DFT results

## Cr-doped, O-deficient tetragonal ZrO₂ (P42/nmc) with Cr on 18.8% of cation sites and compensating vacancies on 4.69% of O sites, stress-free, one quasi-random Zr26Cr6O61 cell
r2SCAN+rVV10 results
remark: the tetragonal cell is distorted, and is tetragonal only on average
mean Born effective charge of Cr: 3.29 e
mean Born effective charge of Zr: 5.36 e
mean Born effective charge of O: -2.61 e

## monoclinic (P21/c) Hf0.5Zr0.5O2 with Cr on 6.25% of the cation sites and compensating vacancies on 1.56% of the O sites, stress-free, one quasi-random Hf15Zr15Cr2O63 cell
r2SCAN+rVV10 results
mean Born effective charge of Cr: 3.38 e
mean Born effective charge of Hf: 5.16 e
mean Born effective charge of Zr: 5.24 e
mean Born effective charge of O: -2.58 e